When N on O's site near the interface of amorphous HfO2 on amorphous InGaZn4O7 (2.8 Å into the amorphous HfO2 from interface 2, at a site bonded to 3 Hf + 1 Zn) is calculated with r2SCAN (remark: one site in one model; a metastable level in HSE06; includes a wider rearrangement of the stack; not converged with the cell's size; the same calculation in HSE06 missed its lab check), the Fermi level above the amorphous InGaZn4O7 VBM at which charge states +5 and +4 have equal formation energy is 1.09 eV and the Fermi level above the amorphous InGaZn4O7 VBM at which charge states +4 and +3 have equal formation energy is 1.08 eV.